Computed values

## wurtzite AlN (P63mc), Pt on Al's site, charge +1, spin 1, about C3v symmetry, nucleus: N with 3 Al at 1.88 to 1.91 Å and 1 Pt at 2.05 Å, 2.05 Å from the atom with the most spin, mean of 3 alike
DFT-HSE06 results
PAW-sphere p spin population of the atom: 0.184 electrons

## α-quartz O$_2$Si, pair made of S substituting for O and an O-site vacancy, charge -1, spin 1/2, about C1 symmetry, nucleus: O with 2 Si at 1.60 to 1.62 Å, 3.17 Å from the atom with the most spin
DFT-HSE06 results
remark: a lower, rearranged state exists
PAW-sphere p spin population of the atom: 0.006 electrons

## ferroelectric orthorhombic HfO$_2$, pair made of N substituting for O and Ti substituting for Hf, charge 0, spin 1/2, on the O site with 3 Hf at a mean 2.10 Å, about C1 symmetry, nucleus: O with 3 Hf at 2.02 to 2.16 Å, 2.69 Å from the atom with the most spin
DFT-HSE06 results
remark: this charge is never the stable one; the electron may be partly the host's own
PAW-sphere p spin population of the atom: 0.030 electrons

## O$_4$SiZr (I4$_1$/amd, #141), pair made of Al substituting for Si and an O-site vacancy, charge +2, spin 1/2, about C1 symmetry, nucleus: O with 1 Si at 1.62 Å and 2 Zr at 2.14 to 2.28 Å, 2.61 Å from the atom with the most spin
DFT-HSE06 results
PAW-sphere p spin population of the atom: 0.026 electrons

## alpha-Al$_2$O$_3$, Mg substituting for Al, charge +1, spin 1, about C1 symmetry, nucleus: O with 4 Al at 1.88 to 2.04 Å, 7.21 Å from the atom with the most spin
DFT-HSE06 results
PAW-sphere p spin population of the atom: 0.159 electrons

## HfO$_4$Si (I4$_1$/amd, #141), Mn substituting for Hf, charge 0, spin 3/2, about C2v symmetry, nucleus: O with 1 Si at 1.64 Å, 1 Mn at 1.91 Å and 1 Hf at 2.19 Å, 1.91 Å from the atom with the most spin, mean of 2 alike
DFT-HSE06 results
PAW-sphere p spin population of the atom: -0.076 electrons

## rutile GeO$_2$ (P4$_2$/mnm, #136), Mo substituting for Ge, charge 0, spin 1, about D2h symmetry, nucleus: O with 3 Ge at 1.87 to 1.92 Å, 3.46 Å from the atom with the most spin, mean of 4 alike
DFT-HSE06 results
PAW-sphere p spin population of the atom: 0.003 electrons

## monoclinic O$_2$Zr, Pd substituting for Zr, charge -3, spin 1/2, about C1 symmetry, nucleus: O with 2 Zr at 1.96 to 2.05 Å and 1 Pd at 2.16 Å, 2.16 Å from the atom with the most spin
DFT-HSE06 results
PAW-sphere p spin population of the atom: 0.034 electrons

## cubic Y2O3 (Ia-3), Sn on Y's site, charge -2, spin 1/2, on the Y site with 6 O at a mean 2.28 Å, about C3 symmetry, nucleus: O with 3 Y at 2.16 to 2.26 Å, 2.84 Å from the atom with the most spin, mean of 3 alike
DFT-HSE06 results
remark: this charge is never the stable one
PAW-sphere p spin population of the atom: 0.020 electrons

## ordered Hf$_{0.5}$Zr$_{0.5}$O$_2$ (Pc, #7), pair made of N substituting for O and Sc substituting for Hf, polar orthorhombic phase, Hf and Zr in alternate (001) planes, charge +3, spin 1/2, on the O site with 2 Hf and 1 Zr at a mean 2.11 Å, about C1 symmetry, nucleus: O with 2 Hf at 2.12 to 2.21 Å and 2 Zr at 2.14 to 2.30 Å, 2.53 Å from the atom with the most spin
DFT-HSE06 results
PAW-sphere p spin population of the atom: 0.014 electrons

## rutile O$_2$Sn (P4$_2$/mnm, #136), C substituting for O, charge +3, spin 1/2, about C1 symmetry, nucleus: O with 3 Sn at 2.03 to 2.12 Å, 2.75 Å from the atom with the most spin
DFT-HSE06 results
remark: this charge is never the stable one; a lower, rearranged state exists
PAW-sphere p spin population of the atom: 0.046 electrons

## Si2N2O (Cmc21), B on Si's site next to N on O's site, charge +1, spin 1/2, about C1 symmetry, nucleus: N with 3 Si at 1.66 to 1.75 Å, 2.99 Å from the atom with the most spin
DFT-HSE06 results
PAW-sphere p spin population of the atom: 0.010 electrons

## GaN, pair made of Si substituting for Ga and a N interstitial, charge +1, spin 1/2, about Cs symmetry, nucleus: N with 1 N at 1.35 Å, 1 Si at 1.69 Å and 1 Ga at 1.94 Å, part of the defect, 1.35 Å from the atom with the most spin
DFT-HSE06 results
PAW-sphere p spin population of the atom: 0.101 electrons

## β-Ga2O3 (C2/m), Al on Ga's site next to Mg on Ga's site, charge +1, spin 1, on the Ga site with 6 O at a mean 2.00 Å and the Ga site with 6 O at a mean 2.00 Å, about C1 symmetry, nucleus: O with 2 Ga at 1.92 to 2.11 Å and 1 Mg at 2.14 Å, with the most spin
DFT-HSE06 results
PAW-sphere p spin population of the atom: 0.699 electrons

## bixbyite In$_2$O$_3$ (Ia$\bar{3}$, #206), Se substituting for O, charge +1, spin 1/2, about C1 symmetry, nucleus: O with 4 In at 2.22 to 2.49 Å and 1 Se at 2.36 Å, 2.36 Å from the atom with the most spin
DFT-HSE06 results
remark: this charge is never the stable one
PAW-sphere p spin population of the atom: 0.311 electrons

## MgO, pair made of B substituting for Mg and Na substituting for Mg, charge +1, spin 1/2, about C1 symmetry, nucleus: O with 5 Mg at 2.02 to 2.06 Å, 3.14 Å from the atom with the most spin
DFT-HSE06 results
PAW-sphere p spin population of the atom: 0.019 electrons